According to DFT-r2SCAN, ZnGeF4 (No. 14) has a computed band gap of 4.38 eV. At the r²SCAN+rVV10 level, Hf2SnO6 (P21/c) shows a theoretical density of 9.09 g/cm^3 and a decomposition energy ΔE_d (compound minus competing phases) of 41 meV per atom.